Simulation summary

Q: What does HSE06@PBE give for the (001) surface plane of clausthalite (lead monoselenide) (9.1 Å slab)?
A: The CBM depth below vacuum is 3.57 eV.
In the lab, PbSe (Fm-3m) shows an electron affinity of 4.2 eV.